Simulation summary

Crystal, Symmetry, Case, Functional, Remark, Result
CoCuSn2, I-4m2, -, HSE06, "doubtful: the run may have ended in a false, metastable or unconverged electronic or spin state", density of states within about 0.2 eV of the Fermi level 0.308 states/eV per atom; spin polarisation near the Fermi level -5.55 %; largest spin moment on one atom 2.019 μB
W3Ta2C5, P-6m2, -, r2SCAN+SOC, -, density of states within about 0.2 eV of the Fermi level 0.397 states/eV per atom
Zr2InC, R3m, on the lattice of Nb2InC, r2SCAN+SOC, -, density of states within about 0.2 eV of the Fermi level 0.280 states/eV per atom; mean Fermi velocity 5.306 10⁵ m/s
TaPt, Pmma, -, r2SCAN+SOC, -, density of states within about 0.2 eV of the Fermi level 0.760 states/eV per atom; mean Fermi velocity 3.893 10⁵ m/s